Within r2SCAN on HSE06 geometries, substitutional Cr on the Ga site (CrGa) in hexagonal gallium(III) nitride (charge -1, spin 2, about C3v symmetry, nucleus: Ga with 4 N at 1.92 to 1.97 Å, 3.17 Å from the atom with the most spin, mean of 3 alike) (remark: the isotropic part lacks core polarization; in a test radical the isotropic part was over 25% off the all-electron value) is found to have a Fermi contact term for ⁶⁹Ga of 26.8 MHz and a dipolar hyperfine coupling T(⁶⁹Ga) (A∥ = A_iso + 2T) of 0.89 MHz. The complex formed by substitutional F on the O site and substitutional Be on the Ga site (FO–BeGa) in β-gallia (space group C2/m, monoclinic) (charge +1, spin 1/2, on the Ga site with 4 O at a mean 1.84 Å and the O site with 3 Ga at a mean 1.91 Å, about C1 symmetry, nucleus: Ga with 4 O at 1.81 to 1.93 Å, 1.93 Å from the atom with the most spin) was studied in PBEsol on HSE06 geometries (remark: the isotropic part lacks core polarization), where its Fermi contact term for ⁶⁹Ga equals -59.5 MHz and its dipolar hyperfine coupling T(⁶⁹Ga) (A∥ = A_iso + 2T) equals -1.28 MHz.